First-principles data

formula  case  functional  remark  result
clean 2×1 Si(001) with all top-layer sites occupied by germanium  reaction SiH2Cl2(g) → SiHCl2* + H* (dissociative adsorption) at the two atoms of one dimer (bare Ge and bare Ge), 2.36 nm² cell  transition-state theory on r2SCAN+rVV10  this method missed its lab check on barriers  log10 of the rate constant of crossing the barrier in s⁻¹ (from the adsorbed state, 800 °C) 9.5; log10 of the rate constant of crossing the barrier in s⁻¹ (from the adsorbed state, 1000 °C) 9.9
dimer-reconstructed Si(100)-(2×1) surface with each dimer atom capped by one H  etch step (*Si)2(*SiH)GeF + HF(g) + H2O(g) → (*Si)2GeF2 + *SiH2 + H2O(g) (HF breaking the Ge-Si dimer bond, with H2O as the proton's relay; Ge in place of the reacting Si atom), 1.18 nm² cell  transition-state theory on HSE06-D3(BJ)//r2SCAN+rVV10  r2SCAN+rVV10 missed its lab check on barriers  log10 of the rate constant of crossing the barrier in s⁻¹ (from the adsorbed state, 25 °C) -13.9; log10 of the rate constant of crossing the barrier in s⁻¹ (from the adsorbed state, 250 °C) -2.9; log10 of the rate constant of crossing the barrier in s⁻¹ (from the adsorbed state, 600 °C) 2.8
α-quartz SiO₂(0001) with 9.7 geminal OH groups per nm²  etch step (*O)2Si(OH)2 + HF(g) + H2O(g) → (*O)SiF(OH)2 + *OH + H2O(g) (HF breaking the Si-O back bond, with H2O as the proton's relay), 1.44 nm² cell  transition-state theory on RPBE//r2SCAN+rVV10  r2SCAN+rVV10 missed its lab check on barriers; the products lie above the transition state  log10 of the rate constant of crossing the barrier in s⁻¹ (from the adsorbed state, 25 °C) -22.1; log10 of the rate constant of crossing the barrier in s⁻¹ (from the adsorbed state, 250 °C) -7.9; log10 of the rate constant of crossing the barrier in s⁻¹ (from the adsorbed state, 600 °C) -0.3